Simulation summary

[HSE06] TiGe2TeF6 in P1: calculated band gap = 1.46 eV
[r2SCAN] Cd4AlPS4 in I-4: calculated band gap = 1.66 eV
[HSE06] CuBe2GaS4 in I-4: calculated band gap = 3.36 eV
[r2SCAN] Tm3ScTe6 in Fdd2 (remark: 4f levels left out): calculated band gap = 0.71 eV